1. monoclinic Ga5InN6 [Pm, No. 6]: GGA-PBE electron effective mass m* 0.11 m_e
2. BaPbHf2O6 [I4mm]: LDA electron effective mass m* 0.40 m_e
3. trigonal Cd5MgO6 [P3m1, No. 156]: r²SCAN electron effective mass m* 0.11 m_e
4. PbS, free-standing 2D crystal: r²SCAN electron effective mass m* 0.17 m_e
5. monoclinic ordered Zn3Mo0.5W0.5N4 [Pm, No. 6]: rev-vdW-DF2 electron effective mass m* 1.44 m_e
6. orthorhombic ordered In0.4Al0.6As [Imm2, No. 44]: GGA-PBEsol electron effective mass m* 0.07 m_e
7. r-BN: r2SCAN+rVV10 electron effective mass m* 0.49 m_e
8. In3Ga3Al2As8 [Pm]: GGA-PBEsol (remark: doubtful: the gap is so narrow that the bands may be inverted) electron effective mass m* 0.03 m_e
9. monoclinic ordered Cs0.5K1.5AgBi [Pm, No. 6]: GGA-PBEsol electron effective mass m* 0.17 m_e
10. Cs2PdF6 [Fm-3m]: LDA electron effective mass m* 3.02 m_e
11. CrBr3 [R-3]: LDA (remark: doubtful) electron effective mass m* 1.98 m_e
12. monoclinic Nb2O5 [P21/m, No. 11], free-standing 2D crystal, 1L nanosheet: GGA-PBE electron effective mass m* 0.71 m_e
13. zircon-type BO4Ta: GGA-PBE (remark: doubtful) electron effective mass m* 4.34 m_e
14. ordered Sn3Mg0.5Zn0.5O4, free-standing 2D crystal: r²SCAN electron effective mass m* 0.66 m_e
15. triclinic AsGa6P3Sb2 [P1, No. 1]: GGA-PBE electron effective mass m* 0.06 m_e
16. monoclinic Si5Sn [P21/m, No. 11]: mBJ electron effective mass m* 0.30 m_e